Calculated properties

We ran RPBE//rev-vdW-DF2 on COOH adsorbate on Rh(211) predosed with 1.7 hfac per square nanometre (1.78 nm² cell, hfac: hexafluoroacetylacetonate) (remark: the same calculation in rev-vdW-DF2 missed its lab check on clean surfaces; the layer has a lower arrangement that the search missed; the search may have missed a lower arrangement of the layer) and found that its formation energy (against H2O(g), CH4(g) and H2(g)) is 1.61 eV.